Calculated properties

DFT (r2SCAN) predicts that the recoil ejection of F from the surface of amorphous HfO$_{2}$ slab, bare before 0.8 HF per nm² were added (F atom 0.21 Å below the topmost atom, with 1 F-Hf bond to the surface, recoil along the outward surface normal, 1.19 nm² cell, 0 K) (remark: a learned potential made the glass) has a d(F–Hf) for the bond to the surface before the kick of 1.91 Å, an initial Bader charge of the F recoil atom of -0.70 e and a mean Bader charge on the bonded Hf neighbors before the kick of 2.66 e.
DFT (r2SCAN) predicts that the (O$_\text{N}$ + Si$_\text{B}$) complex in c-boron nitride (ground-state structure at each charge state q) (remark: not checked against measurements) has an Ω$_{rel}$ at q = 0 of 9.2 Å^3, a lower bound over defect orientations of the formation energy change per unit tensile biaxial strain in the (001) plane, defect charge 0 of -470 meV/%, a biaxial strain coefficient of the defect formation energy ((001) plane, tensile positive), highest value over all orientations, charge state 0 of -121 meV/%, a rate of change of the formation energy with uniaxial-stress tensile strain along [110], q = 0, lowest value over orientations of -308 meV/% and a strain sensitivity of the defect formation energy under [110] uniaxial tensile stress, signed maximum over orientations (q = 0) of 8 meV/%.
HSE06 on r2SCAN geometries gives an O atom (bonded to 2 Ga and 1 Zn; 2.68 Å from the defect) at an O vacancy (charge 0; the missing O was bonded to 1 In and 2 Ga; nearest metals Ga at 1.6 Å, Ga at 1.6 Å, In at 2.9 Å, Ga at 3.1 Å and Zn at 3.1 Å) in amorphous indium gallium zinc oxide with an atomic ratio of In:Ga:Zn = 1:2:1 (remark: such values missed their lab check; a learned potential made the glass) an oxygen-17 quadrupolar coupling C_Q of 3.84 MHz.
rev-vdW-DF2//r2SCAN+rVV10 gives the reaction OH* + H* → O* + H2(g) (elimination from an adsorbed fragment; the group's H leaves with the other site's H, and its O atom bonds to that site) at two bonded surface atoms (Al-OH and N-H) on otherwise adsorbate-free AlN(10$\bar{1}$0) (calculated in a cell of 1.23 square nanometers) (remark: not checked against measurements; its electronic state is in doubt) an energy barrier of 4.48 eV and a reverse barrier, largest rise from a minimum to a saddle of 0.44 eV.
ωB97X-D3(BJ) predicts that the vapor-phase ligand metathesis of MoO$_{2}$Cl$_{2}$ with BBr$_{3}$ giving MoO$_{2}$BrCl and BBr$_{2}$Cl has a Mo–Cl bond distance (reacting bond, first reactant) of 2.24 Å, a Mayer bond index for the Mo-Cl bond that reacts in the first reactant of 1.00, a Hirshfeld stockholder charge of the first reactant's molybdenum atom of 0.89 e, a length of the boron–bromine bond that reacts in the second reactant of 1.89 Å, a Mayer bond order in reactant 2 of the B–Br bond involved in the reaction of 1.38 and a boron partial charge in reactant 2 (Hirshfeld scheme) of 0.09 e.
rev-vdW-DF2 gives *CF$_{3}$C(O)O → *CF$_{2}$C(O)O + *F over Ir(100) (remark: this method missed its lab check) a forward activation barrier from the adsorbed reactant of 1.29 eV.
DFT (PBEsol) predicts that V on Mg's site in MgO in Fm-3m (charge +1, 2 unpaired electrons) (remark: sensitive to a small gap between the defect's levels) has a V–O stretching force constant for the 4 nearest O neighbors of 3.6 eV/Å² and a k$_{stretch}$(V–O) for the 5th–6th nearest O of 3.9 eV/Å².
DFT (PBEsol) gives the band of the umbrella of CH3 bonded to C (one mode per cell) at the reacting site after the step (O)2Hf(NEtMe)2* + H2O → (O)2Hf(NEtMe)(OH)* + HNEtMe (earlier: Hf(NEtMe)4 binds at O-H and loses NEtMe as HNEtMe, then the grafted group loses NEtMe as HNEtMe to another O-H) on amorphous SiO$_{2}$ with 4.1 OH/nm² (cell covering 1.5 square nanometres) (remark: not checked against measurements; one small patch, and a learned potential made the glass; the product may have lower forms; rough, from few k-points) an in-plane IR intensity per cell (x + y) of 12 km/mol.
r2SCAN+rVV10 predicts that wz-AlN:Mg,Ge with 16.7% Mg and 16.7% Ge as percentages of all cation sites (zero stress, single Al$_{32}$Mg$_{8}$Ge$_{8}$N$_{48}$ SQS, lowest-energy unconstrained switching path found, 48 f.u. reversed) (remark: not checked against measurements) has an energy barrier for polarization reversal of 82.1 meV per formula unit.
DFT (r2SCAN) gives an O atom (bonded to 2 Ga and 1 Zn; 3.27 Å from the defect) at interstitial H (charge +1; as a hydroxyl; nearest metals In at 2.6 Å, Zn at 2.7 Å, In at 2.7 Å, Ga at 2.7 Å and In at 3.0 Å) in amorphous In-Ga-Zn oxide (In:Ga:Zn = 2:1:2) (remark: such values missed their lab check; a learned potential made the glass) an oxygen-17 quadrupolar coupling C_Q of 5.43 MHz and an asymmetry η$_{Q}$ of the quadrupole coupling tensor of 0.24.
binary-encounter-Bethe (BEB) theory on G0W0 levels//ωB97X-D3(BJ) gives gaseous Sc(MeCp)3 (name: tris(methylcyclopentadienyl)scandium) (remark: not checked against measurements) an electron-impact ionisation rate coefficient for Maxwellian electrons at kT = 2 eV of 3e-15 m³/s, an electron-impact ionisation rate coefficient for Maxwellian electrons at kT = 3 eV of 1.7e-14 m³/s, an electron-impact ionisation rate coefficient for Maxwellian electrons at kT = 5 eV of 8.7e-14 m³/s and an electron-impact ionisation rate coefficient for Maxwellian electrons at kT = 10 eV of 3.9e-13 m³/s.
DD-PBE0 on HSE06 geometries predicts that vanadium on the Ti site in anatase titanium dioxide in I4$_{1}$/amd (charge 0, spin 1/2, about Cs symmetry, nucleus: Ti with 6 O at 1.90 to 1.99 Å, 3.77 Å from the atom with the most spin, mean of 2 alike) (remark: not checked against measurements) has a quadrupole coupling constant eQV_zz/h for titanium-47 of 6.84 MHz.
rev-vdW-DF2 predicts that CH$_{2}$OH* ⟶ HCHO* + H* on the Si-terminated ZrSi$_{2}$(021) surface (c < a < b) has a d$_{TS}$(O-H), breaking bond of 1.37 Å, a transition-state imaginary-mode wavenumber with immobile slab atoms, sign dropped of 1294 cm-1, a net adsorbate charge at the transition state from Bader analysis of -1.08 e and a zero-point vibrational energy correction to the forward reaction barrier of -0.20 eV.
DFT (r2SCAN) gives Se$_\text{O}$ in β-gallium oxide (3-coordinated O site (2 octahedral Ga neighbours), q = +2, off-center Se) an off-centre shift of selenium relative to the lattice site of 0.65 Å.
DFT (r2SCAN) gives a suspended (100)-oriented film, 0.49 nm in thickness, of Ni$_{2}$Si (dinickel silicide) in Pnma (12 atomic planes thick, nickel outermost on each side, initially 0.63 Å from the nickel plane beneath, conduction along [001] at 300 K) (remark: not checked against measurements) a G$_{ball}$/W of 4.80 G₀/nm, a G$_{ballistic}$/A of 0.753 ×10¹⁵ S/m², a Sharvin conductance per unit area relative to the bulk value of 1.25 and a CRTA conductivity divided by the bulk value at identical τ of 0.912.
DD-r2SCAN gives Mo$_\text{In}$ in zinc-blende indium phosphide (ground-state structure at each charge state q) (remark: the spin is unsure) a (+/0) thermodynamic transition level above the valence band edge of 1.14 eV, a pressure coefficient of the energy separation from the VBM up to the (+1/0) level of -17 meV/GPa and a pressure derivative of the (+1/0) level depth below the conduction-band minimum of 105 meV/GPa.
HSE06 at r2SCAN's lattice predicts that the (Ge$_\text{C}$ + H$_\text{i}$) complex in cubic diamond (carbon) (charge +1, C1 symmetry, local vibrational mode: the 2nd highest of 2) has a harmonic frequency calculated in the 96-atom host supercell with one k-point of 1872 cm-1.
r2SCAN with a full core hole predicts that an O atom (neighbours Ga at 1.82 Å (which has 4 O), Ga at 1.90 Å (3 O), Zn at 1.96 Å (4 O); 3.5 Å from the defect) at an O vacancy (charge 0; the missing O was bonded to 3 Ga; nearest metals Ga at 1.5 Å, Ga at 1.9 Å, Ga at 2.1 Å, Zn at 3.2 Å and Zn at 3.6 Å) in amorphous GaZnO_x (Ga/Zn = 1/1) (remark: such values missed their lab check; a learned potential made the glass; includes a lasting rearrangement of the glass) has an O K-edge absorption onset shift relative to the same atom without the defect of -0.39 eV and a shift of the intensity-weighted mean energy of the O K-edge absorption vs. the same atom with the defect absent of 0.01 eV.
r2SCAN+rVV10//rev-vdW-DF2 predicts that N2O adsorbed on Ru(0001) precovered with 2.5 acac per nm² (1.59 nm² cell, acac: acetylacetonate) (remark: the same calculation in rev-vdW-DF2 missed its lab check on clean surfaces) has an E$_{ad}$ (negative = bound) of -1.66 eV.
DD-PBE0 on HSE06 geometries gives the (C$_\text{O}$ + Mg$_\text{Zr}$) complex in m-zirconia (charge +1, spin 1/2, on the O site with 3 Zr at a mean 2.09 Å, about C1 symmetry, nucleus: Zr with 7 O at 2.10 to 2.20 Å, 3.36 Å from the atom with the most spin) (remark: this charge is never the stable one) a quadrupole interaction constant eQV_zz/h for zirconium-91 of -30.0 MHz and an integrated spin magnetization in the atom's Voronoi volume of 0.010 electrons.
TASK on r2SCAN geometries gives BP (F-43m) with Ge on 1.56% of the P sites (6.7×10²⁰ cm⁻³) (periodic array of neutral dopants, at the undoped r2SCAN lattice, no spin-orbit coupling) (remark: not checked against measurements) a Fermi velocity relative to that of the undoped band, corrected for supercell zone folding of 0.95, a band-unfolding weight on the Fermi surface of 87 %, a site-projected band weight on Ge (Fermi surface) of 5.0 % and a fraction of the band on the replaced host atom prior to doping, at the Fermi surface of 0.9 %.
ωB97X-D3(BJ) predicts that the gas-phase abstraction W((CH3)3CN)2(N(CH3)2)2 + OH → W(CH3C(CH2)(CH3)N)((CH3)3CN)(N(CH3)2)2 + H2O has an entropy of reaction at 298 K and 1 bar of 22.4 J/(mol K) and a ΔZPE_rxn of -5.3 kJ/mol.
r2SCAN ΔSCF on HSE06 geometries gives a Ge atom (bonded to 3 Si at 2.37 to 2.41 Å and 1 Ge at 2.44 Å; 3.8 Å from the defect's centre; 4.9 Å into the Si0.5Ge0.5 from the interface) at a Ge vacancy (charge -1; spin moment 1 μB; 2.1 Å into the Si0.5Ge0.5 from the interface) in a stack of fully strained Si$_{0.5}$Ge$_{0.5}$ on Si(001) (remark: atoms' shifts narrowly missed their lab check; one small model of the interface; the mean of any spin-split line) a Ge 2p binding energy shift referenced to the average in the interior of defect-free Si$_{0.5}$Ge$_{0.5}$ of -0.33 eV.
r2SCAN+rVV10 predicts that a C atom (in C2H5O; bonded to 2 H, O and C) of reacted EtOH (split into C2H5O (on Y) and H (on O)) on hydroxylated bixbyite Y$_{2}$O$_{3}$(111) surface with 3.1 bridging OH groups per nm² (0.52 nm⁻² coverage) (remark: other products may be lower) has a length of the shortest carbon–hydrogen bond of 1.10 Å, a C-H bond length (max) of 1.11 Å, a bond length d(C-O) of 1.38 Å, a length of the C–C bond of 1.53 Å and a vertical offset Δz from the highest non-H atom of the pre-adsorption surface of 1.7 Å.